DFT results

MgSn2O3 (space group C2/m, No. 12), 2D slab, 2 layers thick; PET-OMat-S+D3(BJ) (machine-learned potential); cleavage energy 0.4 J/m2
SnSb2Te4 (space group R-3m, No. 166), 2D slab, 2 layers thick; LDA; electron affinity 4.5 eV